DFT-r2SCAN gives a substitutional Au impurity at the Ir site (AuIr) (site 3 of 3) in Ca$_2$Ir$_5$B$_4$ (Fmmm) (1 in 15) a N(E) within ~0.4 eV of E$_F$ of 0.170 states/eV per atom.
HISS gives Ca$_3$InO (Pm$\bar{3}$m) a N(E) within ~0.4 eV of E$_F$ of 0.425 states/eV per atom.
SOGGA predicts that Cu$_3$Sn (P6$_3$/mmc) has a N(E) within ~0.4 eV of E$_F$ of 0.262 states/eV per atom.
rev-vdW-DF2 gives Ag substituting for Cu (site 2 of 2) in Cu3AsSe4 (I-42m) (1 in 12) a N(E) within ~0.4 eV of E$_F$ of 0.409 states/eV per atom.
DFT-PBEsol gives a substitutional Ag impurity at the Pd site (AgPd) (site 2 of 3) in Pd$_3$Cu$_3$In$_2$ (Pmmm) (1 in 12) a N(E) within ~0.4 eV of E$_F$ of 0.332 states/eV per atom.
DFT-HSE06 gives Zr$_5$In (P$\bar{6}$2m) a N(E) within ~0.4 eV of E$_F$ of 0.631 states/eV per atom.
DFT-r2SCAN predicts that fcc copper has a N(E) within ~0.4 eV of E$_F$ of 0.285 states/eV per atom.
DFT-PBEsol predicts that Ag$_{12}$InSn$_2$ (I4/m) has a N(E) within ~0.4 eV of E$_F$ of 0.264 states/eV per atom and an energy relative to the composition-weighted average of Ag$_4$In and Ag$_4$Sn in their I4/m forms of -2.181 meV per atom.
DFT-HSE06 predicts that a neutral vacant Mn site (VMn) in a sheet of MnAsSe$_4$ (36-atom cell) has a N(E) within ~0.4 eV of E$_F$ of 0.301 states/eV per atom, a spin polarization P close to the Fermi level of 16.72 %, a net spin magnetization integrated over the cell of 11.29 μB and a largest on-site spin moment of 3.567 μB.
DFT-PBEsol predicts that Li$_2$Cd$_2$Ti (P4/m) has a N(E) within ~0.4 eV of E$_F$ of 0.703 states/eV per atom, a spin polarization P close to the Fermi level of 32.75 % and a largest on-site spin moment of 1.464 μB.
vdW-DF2 predicts that a substitutional Pd impurity at the Co site (PdCo) in Co$_2$ZrSi$_2$ (I4/mmm) (1 in 10) has a N(E) within ~0.4 eV of E$_F$ of 0.590 states/eV per atom.
MN15-L gives a substitutional Si impurity at the Ga site (SiGa) in BaZnGa (P$\bar{6}$m2) (1 in 8) a N(E) within ~0.4 eV of E$_F$ of 0.832 states/eV per atom.
DFT-PBEsol predicts that a neutral vacant Sc site (VSc) in Sc$_4$RuIr$_3$ (I4/mmm) (32-atom cell) has a N(E) within ~0.4 eV of E$_F$ of 0.441 states/eV per atom.
rVV10 predicts that NbSnS$_3$Se (Pm) has a N(E) within ~0.4 eV of E$_F$ of 0.360 states/eV per atom.
DFT-r2SCAN predicts that a substitutional Be impurity at the Co site (BeCo) in gamma′-TaCo$_3$ (1 in 24) has a N(E) within ~0.4 eV of E$_F$ of 0.778 states/eV per atom.
DFT-HSE06 gives a neutral Mg-on-Ca antisite (MgCa) (17-fold site) in Ca$_3$Mg$_3$In$_8$ (C2/m) (28-atom cell) a N(E) within ~0.4 eV of E$_F$ of 0.325 states/eV per atom.
DFT-HSE06 predicts that a neutral vacant Ta site (VTa) (site 2 of 5) in Ta$_5$Nb$_3$C$_4$ (Cm) (36-atom cell) has a N(E) within ~0.4 eV of E$_F$ of 0.288 states/eV per atom.
HSE06+D3(BJ) gives a neutral vacant Se site (VSe) (site 2 of 4) in HfZr$_2$TaSe$_8$ (C2/m) (24-atom cell) a N(E) within ~0.4 eV of E$_F$ of 0.360 states/eV per atom.
DFT-PBEsol gives Pb substituting for Au in TiAu2 (I4/mmm) (1 in 18) a N(E) within ~0.4 eV of E$_F$ of 0.829 states/eV per atom, a spin polarization P close to the Fermi level of 25.60 %, a net spin magnetization integrated over the cell of 4.637 μB and a largest on-site spin moment of 0.709 μB.
DFT-r2SCAN predicts that a substitutional Mg impurity at the Si site (MgSi) in A15 Nb$_3$Si (Pm$\bar{3}$n) (1 in 8) has a N(E) within ~0.4 eV of E$_F$ of 1.045 states/eV per atom.
r2SCAN+rVV10 predicts that TiNb2Ru3 (P4/mmm) has a N(E) within ~0.4 eV of E$_F$ of 0.860 states/eV per atom.
DFT-PBEsol gives strontium iron niobate (Fm$\bar{3}$m) (remark: not the ground state; doubtful: the moment doesn't fit the electron count, so bands are partly filled on this k-mesh) a N(E) within ~0.4 eV of E$_F$ of 0.244 states/eV per atom, a spin polarization P close to the Fermi level of -1.81 % and a largest on-site spin moment of 3.658 μB.
mBEEF predicts that a substitutional C impurity at the S site (CS) (4-fold site) in Nb$_3$S$_4$ (P6$_3$/m) (6.25% C) has a N(E) within ~0.4 eV of E$_F$ of 0.322 states/eV per atom.
DFT-PBEsol gives F substituting for N (next to 3 Mo and 3 V) in TiVMo2N4 (P-6m2) (1 in 16) a N(E) within ~0.4 eV of E$_F$ of 0.438 states/eV per atom.
r2SCAN+SOC predicts that a neutral Nb-on-Pt antisite (site 1 of 2) in Nb5Pt4Cu (P4/mmm) (40-atom cell) has a N(E) within ~0.4 eV of E$_F$ of 0.745 states/eV per atom.
AM05 gives a substitutional Ag impurity at the Zn site (AgZn) in La$_3$Zn$_2$Ga (P4/mmm) (1 in 8) a N(E) within ~0.4 eV of E$_F$ of 0.934 states/eV per atom.
SCAN predicts that a neutral interstitial H atom ($\mathrm{H_{i}}$) in YScNb$_2$Ge$_2$ (P4mm) (24-atom cell) has a N(E) within ~0.4 eV of E$_F$ of 0.643 states/eV per atom.
DFT-r2SCAN gives Cu substituting for Fe in Fe2Co3Pt3 (Pmmm) (1 in 8) (remark: doubtful) a N(E) within ~0.4 eV of E$_F$ of 0.654 states/eV per atom and a net spin magnetization integrated over the cell of 49.93 μB.
DFT-r2SCAN predicts that a neutral Sb-on-Pd antisite (SbPd) (12-fold site) in Pd$_6$SnSb$_2$ (P$\bar{6}$2m) (27-atom cell) has a N(E) within ~0.4 eV of E$_F$ of 0.378 states/eV per atom.
DFT-HSE06 predicts that a neutral native Ag interstitial ($\mathrm{Ag_{i}}$) in SrAg$_2$Zn (R3m) (32-atom cell) has a N(E) within ~0.4 eV of E$_F$ of 0.370 states/eV per atom.
HISS gives a substitutional Cd impurity at the Cu site (CdCu) in BaLaCuO$_4$ (I4mm) (1 in 5) (remark: doubtful: the average over energy may be far from the value at the Fermi level itself, and can even change the other way) a N(E) within ~0.4 eV of E$_F$ of 0.161 states/eV per atom.
DFT-HSE06 gives a neutral interstitial Xe atom ($\mathrm{Xe_{i}}$) in Zr$_2$S$_3$ (P$\bar{3}$1c) (40-atom cell) a N(E) within ~0.4 eV of E$_F$ of 0.362 states/eV per atom.